Computed values

monoclinic Fe3CoB4 in Pm, no. 6
functional: DFT-PBE
V/N: 7.9 Å3/atom

hexagonal Zr3Si3N8 in P-6, no. 174
functional: PET-OMat-S+D3(BJ) (machine-learned potential)
V/N: 13.5 Å3/atom

PbZnSSe in P3m1
functional: GW (G0W0@PBEsol)
calculated band gap: 0.69 eV

cubic Sr2TiMnO6 in Fm-3m, no. 225, +5.4% shear strain between [001] and [110]
functional: DFT-PBE
largest local spin magnetic moment μ_spin: 2.287 μ_B

WTa3O8 in Pmmm
functional: DFT-PBE
E_f: -2.38 eV atom⁻¹

YLaAl2O6 in P-3m1, on the lattice of YLuAl2O6
functional: DFT-PBE
second-order elastic constant C13: 191.9 GPa
second-order elastic constant C33: 330.6 GPa
second-order elastic constant C44: 122.7 GPa
Poisson's ratio from the Hill-averaged bulk and shear moduli: 0.357
longitudinal sound speed in the polycrystalline material: 7.691 km s⁻¹
polycrystalline transverse sound velocity: 3.631 km s⁻¹

monoclinic InAuP2O6 in C2, no. 5, on the lattice of InAgP2O6
functional: DFT (LDA)
calculated band gap: 0.27 eV

rhombohedral SrAl2HfO6 in R32, no. 155, at 4 GPa
functional: HSE06@PBE
calculated minimum direct band gap: 5.714 eV